Within MACE-MPA-0 (machine-learned potential), TaNb2Co2Mo [Cmmm] is found to have a shear modulus (Hill average) of 54.97 GPa, a Young's modulus (Hill average) of 151.3 GPa, a Poisson's ratio (Hill average) of 0.376, a longitudinal speed of sound in a polycrystal of 5.120 km/s, a transverse speed of sound in a polycrystal of 2.283 km/s and an elastic Debye temperature of 309.3 K.
Within PET-OMat-S (machine-learned potential), IrCuSn4 [P4/mmm] is found to have a shear modulus (Hill average) of 20.82 GPa, a Young's modulus (Hill average) of 57.56 GPa, an elastic constant C11 of 113.6 GPa, an elastic constant C12 of 83.78 GPa, an elastic constant C13 of 56.42 GPa and an elastic constant C33 of 115.1 GPa.
ordered CaAs0.5P3.5 [P1] was studied in PBEsol, where its shear modulus (Hill average) equals 20.99 GPa, its Young's modulus (Hill average) equals 55.12 GPa, its Poisson's ratio (Hill average) equals 0.313, its longitudinal speed of sound in a polycrystal equals 5.364 km/s and its transverse speed of sound in a polycrystal equals 2.798 km/s.
Within PET-OMat-S+D3(BJ) (machine-learned potential), ScPS2Se2 [C2] is found to have a shear modulus (Hill average) of 20.75 GPa, a Young's modulus (Hill average) of 51.06 GPa, a Poisson's ratio (Hill average) of 0.231, a longitudinal speed of sound in a polycrystal of 4.107 km/s, a transverse speed of sound in a polycrystal of 2.430 km/s and an elastic Debye temperature of 279.9 K.